The neutral Mg vacancy in triclinic Mg₂B₂O₅ (2i site at (0.23, 0.21, 0.35), Mg-rich conditions) was studied in r²SCAN, where its unrelaxed defect formation energy equals 10.61 eV and its change in total magnetization equals 2 μ_B.
Within r²SCAN, a (101̄1) slab of trigonal Ti₈Al₄CO₃ [P3̄m1] (outermost layer Ti, subsurface Al, Ti, C, Ti, Al, O and Ti) is found to have a workfunction of 3.46 eV.
Within r²SCAN with HSE06 band edges, V on Sc's site in ScGa3N4 [Cm] (remark: further charges may be stable) is found to have a trap level Et − Ev (+1/+2) of 1.83 eV, a trap depth Ec − Et (+1/+2) of 1.55 eV, a trap level Et − Ev (0/+1) of 2.65 eV and a trap depth Ec − Et (0/+1) of 0.74 eV.
In substituting for Hf in baddeleyite-type HfO₂ was studied in PBE0, where its trap level Et − Ev (-1/0) equals 0.95 eV.
The O vacancy in tetragonal NdBi₂O₄Br [P4/mmm] was studied in HSE06 (remark: further charges may be stable; 4f levels left out), where its trap level Et − Ev (+1/+2) equals 2.12 eV, its trap depth Ec − Et (+1/+2) equals 0.02 eV, its trap level Et − Ev (0/+1) equals 2.14 eV and its trap depth Ec − Et (0/+1) equals 0.00 eV.
A (100) slab of triclinic V₇S₈ [P1̄] (outermost layer 2 S, subsurface 4 V, 2 S, 2 S and 2 V) was studied in r²SCAN, where its workfunction equals 4.58 eV.
The Al vacancy in 2H delafossite AgAlO₂ was studied in r²SCAN with HSE06 band edges (remark: further charges may be stable), where its unpaired-spin count for q = -2 equals 1 and its unpaired-spin count for q = -3 equals 0.00.
P substituting for N in β-SrNH was studied in HSE06 (remark: further charges may be stable), where its trap level Et − Ev (+2/+4) equals 0.92 eV, its trap depth Ec − Et (+2/+4) equals 2.25 eV, its trap level Et − Ev (0/+2) equals 0.95 eV, its trap depth Ec − Et (0/+2) equals 2.22 eV, its trap level Et − Ev (-2/0) equals 2.85 eV and its trap depth Ec − Et (-2/0) equals 0.33 eV.